{"formula": "Ni3Ir2 (10-11) surface", "sg": "No. 166", "case": "4.5 Å film", "xc": "PBEsol+DMFT", "computed bandgap energy [eV]": 0.00}
{"formula": "AlCoTi", "sg": "No. 194", "case": "substitutional gallium on the aluminum site (site 1 of 2), 1 in 12", "xc": "HSE06 hybrid DFT", "substitution energy [eV]": 0.14}
{"formula": "ZrV3Mo2N6", "sg": "P3m1", "case": "neutral V vacancy (site 2 of 3), 48-atom cell", "xc": "r2SCAN meta-GGA", "mean outward displacement of first-shell atoms from the defect site [Å]": 0.056, "largest atomic shift in the host crystal [Å]": 0.176}
{"formula": "Sr2OsH6", "sg": "Fm-3m", "case": "(110) surface, 8.0 Å film", "xc": "r2SCAN meta-GGA", "specific surface energy [J/m²]": 0.82}